Calculated properties

[HSE06] AlGa₂Ge (P4/mmm) (remark: doubtful: the k-mesh, or the interpolation on it, may be too coarse): average DOS within approximately ±0.2 eV of the Fermi level = 0.392 states/eV per atom, Fermi-surface average of vF = 11.32 10⁵ m/s
[rev-vdW-DF2] Cd₄S₅Sn (I4/mmm), 1 GPa: average DOS within approximately ±0.2 eV of the Fermi level = 0.114 states/eV per atom
[OFR2] Ag₂CaGe₂ (I4/mmm), ε_[110] = +1%, uniaxial: average DOS within approximately ±0.2 eV of the Fermi level = 0.290 states/eV per atom, elastic strain energy = 0.332 meV/atom, axial stress under uniaxial loading (tensile positive) = 0.579 GPa
[optB88-vdW] Hf₂Te₆Ti (P-3m1), under biaxial strain of +2% in the (0001) plane: average DOS within approximately ±0.2 eV of the Fermi level = 0.387 states/eV per atom
[HSE12] PdNi2Al (P4/mmm) (remark: doubtful: the cell isn't fully relaxed): average DOS within approximately ±0.2 eV of the Fermi level = 0.312 states/eV per atom, degree of spin polarisation around EF = -42.43 %, max. atomic spin moment ms = 0.648 μ_B
[LDA] IrPdCuGa (F-43m), at 10 GPa: average DOS within approximately ±0.2 eV of the Fermi level = 0.323 states/eV per atom, Fermi-surface average of vF = 5.984 10⁵ m/s
[vdW-DF] ScZnZr₂ (I-4m2): average DOS within approximately ±0.2 eV of the Fermi level = 1.149 states/eV per atom, Fermi-surface average of vF = 2.531 10⁵ m/s
[optB88-vdW] Al₅Co₄Pt (P4/mmm): average DOS within approximately ±0.2 eV of the Fermi level = 0.355 states/eV per atom
[LDA] C₄PtSi₄Sn (P3m1): average DOS within approximately ±0.2 eV of the Fermi level = 0.156 states/eV per atom
[HSE06] Hf₃N₄Ta (Pmm2), ε_[100] = +2.25%, uniaxial: average DOS within approximately ±0.2 eV of the Fermi level = 0.269 states/eV per atom
[r²SCAN+SOC] Lu4N3 (I4/mmm), on the lattice of Y4N3: average DOS within approximately ±0.2 eV of the Fermi level = 0.344 states/eV per atom
[r²SCAN] B₂CrV (Amm2): average DOS within approximately ±0.2 eV of the Fermi level = 0.520 states/eV per atom, Fermi-surface average of vF = 3.662 10⁵ m/s
[BLYP] AgCu₂Ga (P4/mmm), fixed RhCu₂Ga cell: average DOS within approximately ±0.2 eV of the Fermi level = 0.294 states/eV per atom, Fermi-surface average of vF = 10.76 10⁵ m/s
[GGA-PBEsol] Sc3GaO (Pm-3m), on the lattice of Sc3AlO: average DOS within approximately ±0.2 eV of the Fermi level = 0.607 states/eV per atom
[HSE06] NiW₂ (I4/mcm): average DOS within approximately ±0.2 eV of the Fermi level = 0.663 states/eV per atom, modulus of rigidity (Hill average) = 151.6 GPa, E_VRH = 392.6 GPa, C11 = 506.5 GPa, C12 = 259.7 GPa, C13 = 206.1 GPa
[HSE06] Ta3Mo (Immm), on the lattice of Zr3Mo: average DOS within approximately ±0.2 eV of the Fermi level = 0.833 states/eV per atom, Fermi-surface average of vF = 4.388 10⁵ m/s
[WC] Ir₆TaW (P4/mmm): average DOS within approximately ±0.2 eV of the Fermi level = 0.426 states/eV per atom
[LDA] As₂NiPdZn₂ (P-4m2): average DOS within approximately ±0.2 eV of the Fermi level = 0.350 states/eV per atom
[rev-vdW-DF2] AuC₂Ca (Amm2): average DOS within approximately ±0.2 eV of the Fermi level = 0.275 states/eV per atom, Fermi-surface average of vF = 4.852 10⁵ m/s
[r²SCAN+SOC] BaYZn₄ (Immm): average DOS within approximately ±0.2 eV of the Fermi level = 0.691 states/eV per atom
[WC] CuNbRu (P6₃/mmc), fixed NbRuIr cell: average DOS within approximately ±0.2 eV of the Fermi level = 0.856 states/eV per atom
[HSE06] Ga2AsSb (R-3m): average DOS within approximately ±0.2 eV of the Fermi level = 0.381 states/eV per atom, Fermi-surface average of vF = 10.72 10⁵ m/s
[LDA] HfScZr₂ (P4/mmm): average DOS within approximately ±0.2 eV of the Fermi level = 1.413 states/eV per atom, Fermi-surface average of vF = 3.491 10⁵ m/s
[rVV10] PtS₂SnTe₂ (P3m1) (remark: doubtful: it relaxed to a cell whose proportions differ from the given one's by over 8%): average DOS within approximately ±0.2 eV of the Fermi level = 0.417 states/eV per atom, modulus of rigidity (Hill average) = 13.00 GPa, E_VRH = 35.42 GPa, C11 = 84.51 GPa, C12 = 48.58 GPa, C13 = 31.70 GPa